[HISS] CaMn4Al8 (I4/mmm), Ni substituting for Mn, 25% Ni: DOS within ~0.4 eV of E_F = 0.285 states/eV per atom, electron spin polarization in an energy window around E_F = -31.06 %, cell spin magnetic moment = 11.51 μB, max. atomic spin moment m_s = 4.079 μB
[HSE06 hybrid DFT] monoclinic Ga5AlN5P (Cm, no. 8), C atom occupying a N lattice site (site 4 of 5), x_C = 20% (remark: doubtful): calculated largest E_g near the Fermi energy = 0.579 eV
[GFN1-xTB (tight binding)] tetragonal Al4PAs2Sb (I-4, no. 82): average volume per atom = 22.3 Å3/atom
[HSE06 hybrid DFT] orthorhombic Y2Se2Te (Immm, no. 71), Sb atom occupying a Te lattice site, 1-in-7 replacement: energy of substitution = 2.02 eV
[DD-r2SCANH] zinc-blende beryllium sulfide, Bi atom occupying a Be lattice site, x_Bi = 12.5% (remark: doubtful): cell spin magnetic moment = 0.333 μB, max. atomic spin moment m_s = 0.054 μB
[MS-B86bl] Nb5Se2 (I4/mmm), sheet, 1 layer: work function Φ = 3.91 eV
[OFR2] orthorhombic Hf3Ti2NbCoSb2 (Amm2, no. 38): DOS within ~0.4 eV of E_F = 0.718 states/eV per atom, mixing enthalpy with respect to P-62m Hf3Ti3CoSb2 and P-62m Hf3Nb3CoSb2 = -5.160 meV per atom
[WC] InGa2As2Sb (Cm), (010) surface, 10.5 Å film: conduction band minimum below the vacuum level = 3.99 eV
[HSE06 hybrid DFT] intermetallic W2Cr, (101) slab, thickness ≈ 12 Å, indexed as {310} in the underlying cubic cell, Si substituted for the outermost W: DOS within ~0.2 eV of E_F = 0.378 states/eV per atom
[vdW-DF-C09] V8Au (I4/mmm): DOS within ~0.2 eV of E_F = 1.015 states/eV per atom
[DFT-LDA] monoclinic Cs5F4Cl (C2/m, no. 12), (100) face, film 12.5 angstroms in thickness (remark: doubtful: it includes the strain energy of another functional's geometry): surface energy γ = 0.28 J m-2
[r2SCAN meta-GGA] monoclinic intermetallic Sc8Ni6InSn (P2/m, no. 10): calculated bandgap = 0.00 eV
[vdW-DF] orthorhombic intermetallic AgCuIn4 (Fmmm, no. 69), Pt atom occupying a Cu lattice site, 1-in-4 replacement (remark: doubtful: the average over energy may be far from the value at the Fermi level itself, and can even change the other way): DOS within ~0.4 eV of E_F = 0.372 states/eV per atom
[r2SCAN+rVV10] monoclinic intermetallic Ti2NbRu6Al3 (C2/m, no. 12): DOS within ~0.4 eV of E_F = 0.670 states/eV per atom
[r2SCAN+D3(BJ)-ATM] trigonal ScAgP2Se6 (P-31c, no. 163), freestanding sheet, layer count 1: cleavage energy E_cl = 0.24 J m-2
[rVV10] orthorhombic NbWSSe3 (Pmn2_1, no. 31), freestanding sheet, thickness of 3 layers: cleavage energy E_cl = 0.51 J m-2
[HSE12] intermetallic YbZnPb, (10-10) slab, roughly 8 Å in thickness, outermost Zn sites occupied by Hg: calculated bandgap = 0.00 eV
[DFT-LDA] hexagonal aluminum carbide Al2C (P6_3/mmc, no. 194), neutral Al antisite on the C site, periodic cell with 54 atoms: DOS within ~0.4 eV of E_F = 0.168 states/eV per atom
[SCAN+rVV10] AuHgS (C2/m): electron effective mass m* = 0.21 m0
[DFT (PBEsol)] tetragonal intermetallic MnPdGa2 (P4/mmm, no. 123), (110) face, film 3.9 angstroms in thickness: magnetization M = 0.81 Bohr magnetons per atom
[AM05] Mo6PtNi (P4/mmm): DOS within ~0.4 eV of E_F = 0.903 states/eV per atom
[DFT (PBEsol)] hexagonal titanium selenide Ti3Se4 (P6_3/m, no. 176): DOS within ~0.4 eV of E_F = 0.559 states/eV per atom
[N12] LiBeN (P21/c), (001) surface, 9.4 Å film: conduction band minimum below the vacuum level = 3.17 eV
[r2SCAN+rVV10] orthorhombic strontium zirconium oxide Sr2ZrO4 (Pbam, no. 55): ΔH_f = -3.45 eV per atom